[HSE06 ΔSCF on r²SCAN+rVV10 geometries] hydroxylated (0001) surface of wurtzite ZnO with 5.6 bridging OH groups per nm², C atom (bonded to 3 H and C; one of 2 alike) of intact adsorbed iPrOH, at a coverage of 0.92/nm² (remark: the slab has an unscreened polarization field; the slab's own field lowers the top's lines by roughly 0.2 eV against the substrate's; at best metastable, as a reacted form is lower; a bond of the surface opens): C 1s core ionization energy (relative to the vacuum level of the surface with no adsorbate, calibrated using one experimental peak) = 288.87 eV
[RPBE ΔSCF on r²SCAN+rVV10 geometries] adsorbate-free W(110), C atom (in C5H13O2Si; bonded to 2 H, C and Si) of reacted Si(nPr)(OMe)3 (split into C5H13O2Si (on W) and CH3O (on W)), at a coverage of 0.67/nm² (remark: its lab check passed, but had no case like this; other products may be lower): C 1s binding energy (referenced to the Fermi level, calibrated to one measured line) = 284.30 eV
[r²SCAN ΔSCF on r²SCAN+rVV10 geometries] Si(111) slab with every first-layer Si singly terminated by F, C atom (bonded to H and 2 C; one of 3 alike) of intact adsorbed pyridine, at a coverage of 0.87/nm² (remark: an idealized termination; less sure, as electrons probably drifted into a level that the hole pulls down): C 1s core ionization energy (relative to the vacuum level of the surface with no adsorbate, calibrated using one experimental peak) = 291.90 eV
[HSE06 ΔSCF on r²SCAN+rVV10 geometries] HfO₂(-111) (monoclinic, hydroxylated, 2.3 terminal OH + 2.3 bridging OH + 2.3 H₂O per nm²), C atom (bonded to 3 H and C; one of 4 alike) of intact adsorbed Hf(NEtMe)4, at a coverage of 0.76/nm² (remark: its lab check passed, but had no case like this; at best metastable, as a reacted form is lower; a bond of the surface opens): C 1s core ionization energy (relative to the vacuum level of the surface with no adsorbate, calibrated using one experimental peak) = 289.63 eV
[HSE06 ΔSCF on r²SCAN+rVV10 geometries] partially F-terminated AlN(0001) (three F to every four top Al atoms), C atom (bonded to 3 H and C; C-C 1.48 Å) of intact adsorbed acetylacetone (enol), at a coverage of 1.00/nm² (remark: its lab check passed, but had no case like this; the slab has an unscreened polarization field; the slab's own field lowers the top's lines by roughly 0.55 eV against the substrate's; a bond of the surface opens): C 1s core ionization energy (relative to the vacuum level of the surface with no adsorbate, calibrated using one experimental peak) = 291.30 eV
[HSE06 ΔSCF on r²SCAN+rVV10 geometries] bare β-Si3N4(0001), C atom (bonded to O and Mo; C-O 1.13 Å, C-Mo 2.14 Å) of intact adsorbed Mo(CO)6, coverage 0.67 per nm² (remark: its lab check passed, but had no case like this; the surface is metastable, as it has a lower form; at best metastable, as a reacted form is lower; less sure, as electrons probably drifted into a level that the hole pulls down): C 1s core ionization energy (relative to the vacuum level of the surface with no adsorbate, calibrated using one experimental peak) = 293.70 eV
[r²SCAN ΔSCF on r²SCAN+rVV10 geometries] amorphous SiO₂ surface at a coverage of 4.1 F atoms per nm², C atom (bonded to 3 H and N; C-N 1.45 Å; one of 3 alike) of intact adsorbed Hf(NEtMe)4, at a coverage of 0.69/nm² (remark: its lab check passed, but had no case like this; one small patch, and a learned potential made the glass; the surface is metastable, as it has a lower form): C 1s core ionization energy (relative to the vacuum level of the surface with no adsorbate, calibrated using one experimental peak) = 291.31 eV
[RPBE ΔSCF on r²SCAN+rVV10 geometries] adsorbate-free Mo(110), C atom (in C8H20N2Si; bonded to 3 H and C; 3.1 Å above the adsorbate-free surface's top heavy atom; one of 2 alike) of reacted SiH2(NEt2)2 (split into C8H21N2Si (on Mo) and H (on Mo)), at a coverage of 0.65/nm² (remark: its lab check passed, but had no case like this; other products may be lower): C 1s binding energy (referenced to the Fermi level, calibrated to one measured line) = 284.67 eV
[HSE06 ΔSCF on r²SCAN+rVV10 geometries] C-type (bixbyite) Y₂O₃(111) without adsorbates, C atom (in C2H5O; bonded to 3 H and C) of reacted EtOH (split into C2H5O (on Y) and H (on O)), at a coverage of 0.52/nm² (remark: its lab check passed, but had no case like this; other products may be lower): C 1s core ionization energy (relative to the vacuum level of the surface with no adsorbate, calibrated using one experimental peak) = 290.24 eV
[RPBE ΔSCF on r²SCAN+rVV10 geometries] TiN(111) with a full NH adlayer extending the nitrogen sublattice, C atom (in C9H21O3Ti; bonded to H, O and 2 C; one of 3 alike) of the adsorbed product of the step N-H* + Ti(OiPr)4 → N-Ti(OiPr)3* + iPrOH, at a coverage of 1.08/nm² (remark: its lab check passed, but had no case like this; an idealized termination; the product may have lower forms; the hole is probably overscreened in this small cell): C 1s binding energy (referenced to the Fermi level, calibrated to one measured line) = 287.70 eV
[r²SCAN ΔSCF on r²SCAN+rVV10 geometries] clean anatase TiO₂(101), C atom (bonded to H, O and 2 C) of intact adsorbed iPrOH, at a coverage of 0.86/nm²: C 1s core ionization energy (relative to the vacuum level of the surface with no adsorbate, calibrated using one experimental peak) = 292.10 eV
[PBEsol ΔSCF on r²SCAN+rVV10 geometries] hydroxylated α-Al₂O₃(0001) (15.3 bridging OH/nm²), C atom (in a molecule with no bond to the surface; bonded to H and 2 N; C-N 1.33 to 1.34 Å) of intact adsorbed 1,2,4-triazole, at a coverage of 0.73/nm²: C 1s core ionization energy (relative to the vacuum level of the surface with no adsorbate, calibrated using one experimental peak) = 291.25 eV